{"compound": "ScZrW₄", "space_group": "F-43m", "system": "-2.25% biaxial strain in the (111) plane, other dimensions held", "method": "DFT (r2SCAN)", "remark": "without LO-TO splitting", "highest optical phonon frequency at Γ [cm^-1]": 279}
{"compound": "Ba2ZrTiN4", "space_group": "I-4", "system": "on the lattice of Ba2HfZrN4", "method": "DFT (r2SCAN)", "remark": "without LO-TO splitting", "highest optical phonon frequency at Γ [cm^-1]": 788}
{"compound": "Nb₅In", "space_group": "P4/mmm", "system": "+3.6% biaxial strain in the (001) plane, other dimensions held", "method": "DFT-PBEsol", "remark": "without LO-TO splitting", "highest optical phonon frequency at Γ [cm^-1]": 208}
{"compound": "Al₂W₅", "space_group": "R-3m", "method": "PET-OMAD-S (machine-learned potential)", "remark": "without LO-TO splitting", "highest optical phonon frequency at Γ [cm^-1]": 324}
{"compound": "Ti₂CuPb", "space_group": "P4/mmm", "method": "DFT-PBEsol", "remark": "without LO-TO splitting", "highest optical phonon frequency at Γ [cm^-1]": 288}
{"compound": "cubic perovskite BaMoO3", "space_group": "Pm-3m", "system": "+3.6% biaxial strain in the (001) plane, other dimensions held", "method": "DFT-PBEsol", "remark": "without LO-TO splitting", "highest optical phonon frequency at Γ [cm^-1]": 521}
{"compound": "MnAu₂Ga", "space_group": "Fm-3m", "method": "DFT (r2SCAN)", "remark": "without LO-TO splitting", "highest optical phonon frequency at Γ [cm^-1]": 165}
{"compound": "Hf3NbCN3", "space_group": "I4mm", "method": "DFT-PBEsol", "remark": "without LO-TO splitting", "highest optical phonon frequency at Γ [cm^-1]": 637}
{"compound": "TiAuIn", "space_group": "F-43m", "method": "DFT (r2SCAN)", "remark": "without LO-TO splitting", "highest optical phonon frequency at Γ [cm^-1]": 198}
{"compound": "MgLaZnIn2", "space_group": "I4mm", "method": "SevenNet-0 (machine-learned potential)", "remark": "without LO-TO splitting", "highest optical phonon frequency at Γ [cm^-1]": 267}
{"compound": "SnPtS₄", "space_group": "Imma", "method": "DFT (r2SCAN)", "remark": "without LO-TO splitting", "highest optical phonon frequency at Γ [cm^-1]": 345}
{"compound": "SrCa₂As₂", "space_group": "P-3m1", "system": "+2.4% biaxial strain in the (0001) plane, other dimensions held", "method": "DFT (r2SCAN)", "remark": "without LO-TO splitting", "highest optical phonon frequency at Γ [cm^-1]": 201}
{"compound": "TaNbC", "space_group": "P31m", "method": "SevenNet-0 (machine-learned potential)", "remark": "without LO-TO splitting", "highest optical phonon frequency at Γ [cm^-1]": 566}
{"compound": "RbKGaF₅", "space_group": "Pmmm", "method": "DFT (r2SCAN)", "remark": "without LO-TO splitting", "highest optical phonon frequency at Γ [cm^-1]": 523}
{"compound": "MoCuZn", "space_group": "P4mm", "method": "hybrid DFT (HSE06)", "remark": "without LO-TO splitting", "highest optical phonon frequency at Γ [cm^-1]": 244}
{"compound": "V₃Ni₂", "space_group": "I4/mmm", "system": "+2% uniaxial strain along [001], other dimensions held", "method": "DFT-PBEsol", "remark": "without LO-TO splitting", "highest optical phonon frequency at Γ [cm^-1]": 292}
{"compound": "InSiS₃", "space_group": "P-31m", "system": "+1% biaxial strain in the (0001) plane, other dimensions held", "method": "HSE06+D3", "remark": "without LO-TO splitting", "highest optical phonon frequency at Γ [cm^-1]": 605}
{"compound": "ordered PbSe₀.₅Te₀.₅", "space_group": "Pmm2", "system": "+2.4% uniaxial strain along [010]", "method": "optB88-vdW", "remark": "without LO-TO splitting", "highest optical phonon frequency at Γ [cm^-1]": 81}
{"compound": "SiBr₂Cl", "space_group": "C2/m", "system": "at 1.5 GPa", "method": "BEEF-vdW", "remark": "without LO-TO splitting", "highest optical phonon frequency at Γ [cm^-1]": 577}
{"compound": "RbScTe2", "space_group": "R-3m", "system": "-1% uniaxial strain along [1-100]", "method": "DFT (r2SCAN)", "remark": "without LO-TO splitting", "highest optical phonon frequency at Γ [cm^-1]": 237}
{"compound": "LaPtAl₄Ge₂", "space_group": "R-3m", "system": "on the lattice of LaNiAl4Ge2", "method": "DFT (r2SCAN)", "remark": "without LO-TO splitting", "highest optical phonon frequency at Γ [cm^-1]": 336}
{"compound": "ordered Cd₀.₂₅Zn₀.₇₅Se₀.₅Te₀.₅", "space_group": "R3m", "method": "PET-OMat-S (machine-learned potential)", "remark": "without LO-TO splitting", "highest optical phonon frequency at Γ [cm^-1]": 211}
{"compound": "ordered Zn₀.₆Mg₀.₄S₀.₂Te₀.₈", "space_group": "R3m", "method": "DFT (r2SCAN)", "remark": "without LO-TO splitting", "highest optical phonon frequency at Γ [cm^-1]": 371}
{"compound": "HfRhNiCu", "space_group": "Pmmm", "system": "+1.6% biaxial strain in the (001) plane", "method": "DFT-PBEsol", "remark": "without LO-TO splitting", "highest optical phonon frequency at Γ [cm^-1]": 241}